First-principles data

Formula	Symmetry	System	Theory	Result
MoTi5ZrN7	R3m	-	PBEsol+DMFT	max. long-lived d moment (PM state) 0.163 μ_B; maximum instantaneous local moment of a d shell 1.674 μ_B; quasiparticle mass renormalisation 1.162
AlCo<sub>3</sub>Mn<sub>2</sub>	Cmmm	-	PBEsol+DMFT	max. long-lived d moment (PM state) 3.151 μ_B; maximum instantaneous local moment of a d shell 3.397 μ_B
CrRbS<sub>2</sub>	C2/c	in the RbCrSe<sub>2</sub> lattice	PBEsol+DMFT	max. long-lived d moment (PM state) 2.795 μ_B; maximum instantaneous local moment of a d shell 3.141 μ_B
AlPt<sub>12</sub>Fe<sub>3</sub>	P4/mmm	+0.75% (001) biaxial strain	PBEsol+DMFT	max. long-lived d moment (PM state) 2.878 μ_B; maximum instantaneous local moment of a d shell 3.020 μ_B
NiCo<sub>2</sub>RuSi<sub>2</sub>	P3m1	-	PBEsol+DMFT	max. long-lived d moment (PM state) 0.227 μ_B; maximum instantaneous local moment of a d shell 1.399 μ_B; quasiparticle mass renormalisation 1.558
Al<sub>2</sub>Ru<sub>3</sub>B<sub>2</sub>	Cmmm	-	PBEsol+DMFT	max. long-lived d moment (PM state) 0.118 μ_B; maximum instantaneous local moment of a d shell 1.488 μ_B; quasiparticle mass renormalisation 1.144
SnFeNd<sub>3</sub>	Pm-3m	in the Sc<sub>3</sub>FeSn lattice	PBEsol+DMFT	max. long-lived d moment (PM state) 0.111 μ_B; maximum instantaneous local moment of a d shell 1.579 μ_B; quasiparticle mass renormalisation 1.067
Pd<sub>3</sub>Ni<sub>2</sub>Co<sub>4</sub>	Immm	-	PBEsol+DMFT	max. long-lived d moment (PM state) 1.564 μ_B; maximum instantaneous local moment of a d shell 1.866 μ_B; quasiparticle mass renormalisation 4.362
Mo<sub>2</sub>TaSi<sub>2</sub>C<sub>5</sub>	P3m1	-	PBEsol+DMFT	max. long-lived d moment (PM state) 0.236 μ_B; maximum instantaneous local moment of a d shell 1.750 μ_B; quasiparticle mass renormalisation 1.113
Co2NiCu3Sn2	Pm	+1% uniaxial strain along [001]	PBEsol+DMFT	max. long-lived d moment (PM state) 0.631 μ_B; maximum instantaneous local moment of a d shell 1.496 μ_B; quasiparticle mass renormalisation 1.748
C<sub>8</sub>H<sub>5</sub>NiS<sub>5</sub>	P2<sub>1</sub>	-	PBEsol+DMFT	max. long-lived d moment (PM state) 0.136 μ_B; maximum instantaneous local moment of a d shell 0.948 μ_B; quasiparticle mass renormalisation 1.071
Ti<sub>6</sub>GeSb	Pm-3	-	PBEsol+DMFT	max. long-lived d moment (PM state) 0.301 μ_B; maximum instantaneous local moment of a d shell 1.686 μ_B; quasiparticle mass renormalisation 1.296